Computed values

DFT (LDA) predicts that the point defect S_As in wurtzite GaAs [P6_3mc] (1 in 24) (remark: doubtful: it includes the strain energy of another functional's geometry) has an energy of substitution of -0.06 eV.
DFT (LDA) gives the neutral point defect P_Se (site 2 of 2) in Y6GeP2Se3 [P-1] (36-atom cell, from the pure elements) (remark: doubtful: it includes the strain energy of another functional's geometry) an energy of formation of 0.68 eV.
DFT-PBEsol gives La substituting for Ca in Cs2Ca2PAs [P4mm] (1 in 8) an energy of substitution of 0.75 eV.
MS-PBEl predicts that I substituting for Te (site 2 of 2) in BiTe2Br4 [P-1] (1 in 8) (remark: doubtful) has a calculated largest eigenvalue gap in the neighborhood of the Fermi level of 0.518 eV.